DFT results

- K4GeSe4 (P-421c, No. 114): r2SCAN+rVV10 theoretical density 3.08 g/cc, energy relative to competing phases 59 meV atom⁻¹, energy of cohesion 3.19 eV/atom; vs experiment: K4GeSe4 (cubic): density 3.155 g/cm³ (203 K, calculated from X-ray cell)
- NiVTe2 (Pmna): r2SCAN meta-GGA theoretical density 6.56 g/cc, energy relative to competing phases 16 meV atom⁻¹, energy of cohesion 3.87 eV/atom, DOS(EF) 0.18 per eV per atom
- TiMo2B2 (P4/mbm, No. 127), (211) facet: r2SCAN meta-GGA surface energy γ 3.2 J/m^2
- Pb16Zn4HfTi3Nb8O48 (Cm): r2SCAN meta-GGA net magnetic moment μ 0.0 Bohr magnetons per atom
- Nb2PdTe6 (C2/m, No. 12): vdW-DF-cx ΔHf -0.4 eV/atom
- TiPtSi (Pnma, No. 62), C_i center: r2SCAN meta-GGA binding energy for single-C insertion -2.12 eV, change in cell volume induced by one extra carbon atom 5.8 Å3, Δμ_tot of the cell upon incorporation of a single C atom 0.00 μB
- Sc5Pb3 (P63/mcm, No. 193): r2SCAN meta-GGA (remark: the magnetic order is undecided) maximum magnetic moment on an individual atom 0.07 μB, magnetization 0.03 T, absolute value of the spin polarization at EF 9 %, FM stabilisation energy against the most favourable competing order 0.0 meV per magnetic atom
- sodium cobalt carbonophosphate (P21/m, No. 11): r2SCAN+U maximum magnetic moment on an individual atom 2.61 μB, magnetization 0.00 T, FM stabilisation energy against the most favourable competing order -2 meV per magnetic atom